First-principles data

bilayer of α-In2Se3-type In2S3 (fourfold side down) sliding from AbBcA BcCaB to AbBcA CaAbC stacking, stacking listed bottom to top, anions in uppercase by r2SCAN+rVV10 (remark: not checked against measurements; rough, as the gap is nearly or fully closed; a layer's own planes slip at some shifts, so it may keep its form only by symmetry) -> change in the electrostatic potential step (vacuum above minus below) -3.6 mV, switchable 2D polarization (half the magnitude of the change in the vertical dipole per area) 0.016 pC/m, interlayer binding energy (in AbBcA CaAbC stacking) 15.98 meV/Å², peak interlayer shear stress (out of AbBcA CaAbC stacking) 363 MPa
quartz (silica) (P3221), (H_i–Sn_Si) defect complex, charge +1, C1 symmetry, local vibrational mode: the highest of 2, mainly a stretch of O-H by r2SCAN (remark: rough, as the stretch pulls hard on its neighbours) -> isotope shift of the harmonic wavenumber (D in place of the defect's H) -899.0 cm-1, harmonic H/D wavenumber ratio (D in place of the defect's H) 1.372, isotope shift of the harmonic wavenumber (¹⁸O in place of ¹⁶O at an O 0.99 Å from the defect's H) -11.1 cm-1
F in an interstitial site at the commensurate NiAl(110)/TaN(0001) interface, TaN in the WC-type structure with Ta termination, A = 1.51 nm² per solute, coincidence lattice of 13:20 surface meshes, azimuthal rotation 16.1°, TaN strained by 1.5% and -0.6% by PBEsol (remark: not checked against measurements; an idealized interface, with no sites tried inside the TaN) -> segregation energy from an interstitial site in bulk NiAl (negative if bound) (most stable site) -1.41 eV
A-lanthanum oxide, point defect C_La, q = +3, S = 1, approximate C1 symmetry by PBEsol on HSE06 geometries (remark: a lower, rearranged state exists; not fully relaxed) -> net spin on all the C atoms 0.00 electrons, net spin on all the La atoms -0.01 electrons, net spin on all the O atoms 2.01 electrons
gaseous OsBr4, name: osmium tetrabromide by ωB97M-V//ωB97X-D3(BJ) (remark: not checked against measurements; a ground state's spin is unsure) -> vertical ionization energy 8.93 eV, adiabatic ionization energy 8.89 eV, vertical electron affinity 2.69 eV, adiabatic electron affinity 3.80 eV
5-layer stack of WS2 in AbA BcB CbC BaB AbA stacking, stacking listed bottom to top, anions in uppercase by LDA (remark: not checked against measurements) -> spacing between the facing atomic planes of layers 1 and 2 (from the bottom) 2.936 Å, spacing between the facing atomic planes of layers 2 and 3 (from the bottom) 2.952 Å, spacing between the facing atomic planes of layers 3 and 4 (from the bottom) 2.942 Å, spacing between the facing atomic planes of layers 4 and 5 (from the bottom) 2.948 Å
one titanium atom on a suspended hexagonal BN single layer with a four-atom nanopore centred on a missing B site, its three neighbours also missing by r2SCAN+rVV10 (remark: this method missed its lab check; the top is a crossing of two electronic states) -> energy relative to the free atom (at the transition state for passing through) -2.70 eV, energy relative to bulk Ti (at the transition state for passing through) 2.18 eV, energy relative to an adatom on the pristine sheet (at the transition state for passing through) -1.86 eV
native copper oxide modeled as Cu2O(100) with 5.6 bridging OH nm⁻², reaction [C2H3O2]* + Ru(EtCp)2 → EtCp* + [C2H3O2]Ru(EtCp)* (Ru(EtCp)2 = bis(ethylcyclopentadienyl)ruthenium) at a full inhibitor layer of acetic acid (bound by AcOH + OH* → C2H3O2* + H2O; 5.6 per nm²), less one molecule per cell,, lateral cell area 1.43 nm², under 10 Pa of gas by transition-state theory on r2SCAN+rVV10 (remark: not checked against measurements; from a constrained structure, not a true saddle; the constraint may raise the top; with estimated vibrations) -> log10 of the prefactor of the reaction from the adsorbed state in s⁻¹ (250 °C) 12.8, log10 of the rate constant of the reaction from the adsorbed state in s⁻¹ (250 °C) -18.4
gallium phosphide, point defect O_P, total magnetization (μB): 1 for q = 0, 0 for q = -1 by HISS (remark: one vibration describes it poorly; from an extrapolated curve; such barriers missed their lab check, and real ones can be far lower) -> classical capture barrier from the configuration-coordinate curves (hole capture at charge -1) 0.16 eV
H* + BF* → B* + HF* on Rh(211) by rev-vdW-DF2 (remark: this method missed its lab check) -> activation barrier from the separately adsorbed reactants 1.87 eV
T-phase (P4mm) KNbO3 (001) layer between two grounded Pd (001) contacts, 17 cation planes thick, ending in KO, fcc Pd strained to fit the film, abrupt single-domain model by PBEsol with a finer k-mesh on r2SCAN+rVV10 geometries (remark: the same calculation in r2SCAN+rVV10 missed its lab check; includes any change in the interface's bonding) -> change in the electron barrier on polarization switching (pointing away from the electrode minus toward it) 0.71 eV
Al interstitial in a-AlN, q = 0, cell-to-cell mean by r2SCAN (remark: a learned potential made the glass; charge or spin leaves the guest in some cells) -> Bader charge of Al (at the start of migration) 1.83 e, net spin moment (at the start of migration) 1 μB, distance from Al to its nearest atom (at the start of migration) 1.84 Å, strain energy of the glass (at the start of migration) 5.52 eV
elementary step CH2C(O)CHCO* + * → CHC(O)CHCO* + H* on Co(0001) by harmonic transition-state theory on RPBE//rev-vdW-DF2 -> log10 of the forward rate constant in s⁻¹ (200 °C) 4.6, log10 of the forward rate constant in s⁻¹ (300 °C) 6.1, log10 of the forward rate constant in s⁻¹ (400 °C) 7.2, log10 of the backward rate constant in s⁻¹ (300 °C, per site at unit coverages) 8.9
Al3Ni2 (P-3m1), point defect Co_Ni by PBEsol (remark: not checked against measurements) -> formation energy relative to that of Co's most stable site (extreme Ni-rich limit, where a native defect costs no energy) 0.14 eV, formation energy relative to that of Co's most stable site (extreme Al-rich limit, where a native defect costs no energy) 0.00 eV, formation energy relative to that of Co's most stable site (chemical potentials midway between their two extremes) 0.00 eV
distorted, bare (100) slab of cubic TaN, C atom (in CH3; bonded to 3 H, and to Ta of the surface; one of 2 alike) of reacted InMe3 (split into CH3In (on Ta) and 2 × CH3 (on Ta)), adsorbate coverage of 0.65 per nm² by PBEsol ΔSCF on r2SCAN+rVV10 geometries (remark: its lab check passed, but had no case like this; the thin slab distorts; the surface is metastable, as it has a lower form; the slab is probably too thin, so it may be 0.4 eV off; other products may be lower) -> core-level C 1s binding energy (from the Fermi level, calibrated to one measured line) 283.70 eV
gaseous SnS, name: tin monosulfide by ωB97M-V//ωB97X-D3(BJ) -> S 3p share of the orbital emptied by vertical ionization 78 %, Sn 5p share of the orbital emptied by vertical ionization 20 %, root-mean-square radius of the orbital emptied by vertical ionization 1.5 Å
α-AlF3 (R-3c), Si on Al's site by DD-RSH-CAM (remark: this method missed its lab check) -> highest stable charge 1 e, lowest stable charge -1 e
non-crystalline Si3N4 with 4.3 surface NH2 and 4.3 surface NH per square nanometer, reaction MoCl5 → MoCl5* (in which the surface's Si-N bond parts), lateral cell area 1.16 nm², under 10 Pa of gas by transition-state theory on rev-vdW-DF2//r2SCAN+rVV10 (remark: this method missed its lab check on sticking probabilities; includes a surface proton's move; its edge-sharing tetrahedra may be unusually reactive; one patch of a glass that a learned potential made; the product can fall back, so it assumes a further step that takes 1 s; the slab has a lower form; with estimated vibrations) -> log10 of the net rate per site in s⁻¹, ignoring competing reactions (150 °C) -8.8, log10 of the net rate per site in s⁻¹, ignoring competing reactions (250 °C) -7.1, log10 of the net rate per site in s⁻¹, ignoring competing reactions (350 °C) -5.9, log10 of the net rate per site in s⁻¹, ignoring competing reactions (450 °C) -5.2
gaseous Zn(iPr)2, name: diisopropylzinc by ωB97X-D3(BJ) -> Hirshfeld charge on the Zn atom 0.48 e, Hirshfeld charge on each isopropyl ligand -0.24 e
amorphous In-Ga-Zn oxide (In:Ga:Zn = 4:2:3), O atom (of a hydroxyl; neighbours In at 2.08 Å (which has 6 O), In at 2.20 Å (5 O); H at 0.971 Å; 0.97 Å from the defect) at interstitial H (charge +1; as a hydroxyl; nearest metals Ga at 2.4 Å, Zn at 2.5 Å, In at 2.5 Å, Zn at 2.7 Å and In at 2.7 Å) by r2SCAN (remark: such values missed their lab check; a learned potential made the glass; the sign means little, as η is near 1) -> quadrupole coupling C_Q of ¹⁷O 6.67 MHz, field-gradient asymmetry η 0.89
a-InGaZnO4, O atom (bonded to 2 Ga and 1 Zn; 2.41 Å from the defect) at interstitial H (charge -1; as H on metal; nearest metals Ga at 1.8 Å, In at 2.0 Å, Zn at 2.3 Å, Ga at 2.9 Å and In at 3.2 Å) by HSE06 on r2SCAN geometries (remark: such values missed their lab check; a learned potential made the glass; usually not the lowest form at this charge; includes a lasting rearrangement of the glass) -> quadrupole coupling C_Q of ¹⁷O 6.12 MHz
diamond-cubic Ge (Fd-3m), Os on Ge's site, net spin 0 μB at charge 0 and 1 μB at charge -1 by HSE06 -> mass-weighted displacement ΔQ between the charge states (0/-1) 2.73 amu^½ Å, largest displacement of an atom between the charge states (0/-1) 0.12 Å
GaF⁺ + H + 2e⁻ channel in electron ionization of gaseous GaHF by r2SCAN-D4//ωB97X-D3(BJ) (remark: not checked against measurements) -> thermochemical threshold energy at 0 K 11.49 eV
short-circuited TiN(111)/Hf0.5Zr0.5O2(001)/TiN(111) capacitor with a polar Pca2_1 film and Ti-terminated electrodes, 8 cation planes thick, ordered alloy, rock-salt TiN strained to fit the film, abrupt single-domain model, polarization counted from cubic fluorite, with 1 O added for each outermost cation at its top interface, polarized toward the top interface, planes counted from the interface that the polarization points away from by r2SCAN+rVV10 (remark: not checked against measurements) -> density of states at the Fermi level in cation plane 7 0.023 per eV per cation, density of states at the Fermi level in cation plane 8 0.11 per eV per cation
neutral Sr atom interacting with a second neutral Sr atom in vacuum, lowest state found, impact parameter b = 0, vs. Ecm by scalar-relativistic r2SCAN (remark: not checked against measurements) -> distance of closest approach (at 1 eV) 2.957 Å, distance of closest approach (at 3 eV) 2.363 Å, distance of closest approach (at 10 eV) 1.910 Å, distance of closest approach (at 30 eV) 1.554 Å, distance of closest approach (at 100 eV) 1.199 Å, distance of closest approach (at 300 eV) 0.905 Å
gas-phase negative ion formation via e⁻ + SiF3 → SiF2⁻ + F by PBE0-D3(BJ)//ωB97X-D3(BJ) (remark: not checked against measurements) -> thermochemical threshold energy at 0 K 4.05 eV
alumina (R-3c), corundum structure, uniaxial tension along [10-10], all other stress components relaxed by RPBE -> true tensile stress (at 11.2% tensile strain) 21.8 GPa, true tensile stress (at 12.5% tensile strain) 20.6 GPa
amorphous oxide with a metal composition of In:Ga:Zn = 2:1:3, O atom (bonded to 1 In, 1 Ga and 2 Zn; 3.34 Å from the defect) at an O vacancy holding two H (charge +2; as one H on metal and a hydroxyl; the missing O was bonded to 1 In and 3 Zn; nearest metals Zn at 1.7 Å, Zn at 2.2 Å, Zn at 2.2 Å, In at 2.5 Å and Zn at 3.0 Å) by r2SCAN (remark: not checked against measurements; a learned potential made the glass; without the cell's charged background, about 0.2 eV higher per unit of positive charge; with the core hole its sign may differ) -> initial-state O 1s binding-energy shift (relative to its element's mean in the defect-free film) 0.25 eV, initial-state O 1s binding-energy shift (relative to the same atom without the defect) 0.04 eV
gas-phase protolysis Mo(CH2CHCH2)Cp(CO)2 + HCOOH → Mo(CH2CHCH2)(HCOO)(CO)2 + CpH by PW6B95-D3(BJ)//ωB97X-D3(BJ) (remark: the same calculation in ωB97M-V missed its lab check on transition metals' reaction enthalpies) -> reaction enthalpy at 298 K 114.2 kJ/mol
Al3Hf (I4/mmm), Al on Hf's site paired with one Hf vacancy, D022 structure by PBEsol + transition-state theory with r2SCAN vibrations (remark: the same calculation in r2SCAN missed its lab check on diffusion in compounds; its lowest form is 2 × Hf vacancy plus Al interstitial; an unusually large prefactor, for which the harmonic approximation is untested) -> log10 of the defect's own diffusion coefficient in cm²/s at 300 °C (along c) -38.3
gas-phase reaction SiCl(NH2)3 → SiCl(NH2)2 + NH2 by a collision-limit estimate on ωB97M-V//PBE0-D3(BJ) (remark: not checked against measurements) -> log10 of an upper bound on the high-pressure rate constant in s⁻¹ (200 °C) -33.3, log10 of an upper bound on the high-pressure rate constant in s⁻¹ (300 °C) -24.2, log10 of an upper bound on the high-pressure rate constant in s⁻¹ (400 °C) -17.8
(111) surface of iridium with 25% of its fcc hollows occupied by oxygen in a 2×2 superstructure, Si atom (in CH3Cl2Si; bonded to C and 2 Cl, and to O of the surface) of reacted SiMeCl3 (split into CH3Cl2Si (on Ir and O) and Cl (on Ir)), adsorbate coverage of 0.98 per nm² by PBEsol ΔSCF on r2SCAN+rVV10 geometries (remark: its lab check passed, but had no case like this; other products may be lower) -> core-level Si 2p3/2 binding energy (from the Fermi level, calibrated to one measured line) 101.30 eV